First-principles data

crystal & symmetry & case & functional & remark & result \\
\hline
ordered AlP$_{0.4}$As$_{0.6}$ & No. 160 & +1% biaxial strain parallel to (0001) & LDA & - & volume 21.7 Å³ per atom \\
ordered W$_{0.75}$Mo$_{0.25}$Ge$_{0.25}$Si$_{1.75}$ & No. 6 & - & r2SCAN & - & volume 13.6 Å³ per atom \\
B27 FeB & - & spin polarization neglected & AM05 & - & density of states within about 0.2 eV of the Fermi level 1.307 states/eV per atom; energy relative to the ferromagnetic start 85.64 meV per Fe atom \\
W$_2$MoO$_9$ & No. 65 & +1.5% [010] uniaxial strain, lateral dimensions fixed & PBE & doubtful: the gap is so narrow that the bands may be inverted & mean electron mass 0.23 electron masses \\
Li$_2$VO$_3$ & No. 9 & spins antiparallel between neighbouring (001) planes & r2SCAN & - & largest spin moment on one atom 0.721 μB \\
LiPdAl$_2$ & No. 225 & - & WC & - & lowest optical phonon at the zone centre (negative if imaginary) 195.7 cm⁻¹ \\
ordered PtPdGe$_{0.5}$Si$_{1.5}$ & No. 6 & - & PBEsol & - & volume 15.0 Å³ per atom \\
Sb$_2$Ge$_3$O$_9$ & - & atomically thin sheet, uniaxial strain of +1.5% in the sheet plane, transverse to the shortest primitive vector, no Poisson relaxation & LDA & - & energy relative to the unstrained cell 0.450 meV/atom; uniaxial stress, positive in tension 0.297 N/m \\
double perovskite Ba$_2$ScTaO$_6$ & No. 225 & P4/mmm atomic arrangement with 100% mixed pairs & PBEsol & - & energy relative to the Pmm2 order -57.99 meV/atom \\
Si$_2$GeO$_6$ & No. 5 & - & PBE+U & - & calculated band gap 4.56 eV \\
Mg3Al2N4 & C2/c & - & PET-MAD-S 1.6 (machine-learned potential) & - & volume 10.8 Å³ per atom \\
CuGe$_2$ & No. 69 & - & PBE & - & density of states within about 0.4 eV of the Fermi level 0.350 states/eV per atom \\